First-principles data

Task: estimate the r²SCAN result for MoPd [Pmma, No. 51].
Answer: v_t (polycrystal) 3.013 km/s and elastic Debye temperature θ_D 407.0 K

Q: What does HSE06 give for Ni2B [P63/mmc] (remark: without LO-TO splitting)?
A: The highest Γ-point phonon frequency is 665 cm⁻¹.